ωB97M-V/SMD//B3LYP-D4 with no outer waters run on [VO(C6H4O2)(OH)2(H2O)]− in water, distorted octahedral, singlet, ligand bound by 2 phenolic O; ligand, in any protonation state: catecholate finished: q_IAO(V) = 1.47 e, ligand IAO charge, catecholate = -1.15 e, average net charge per OH⁻ ligand from IAO population analysis = -0.42 e, IAO partial charge on the oxo oxygen = -0.53 e, intrinsic atomic orbital (IAO) charge of the aqua ligand = 0.05 e, charge of the most positive hydrogen atom in the intrinsic atomic orbital basis = 0.415 e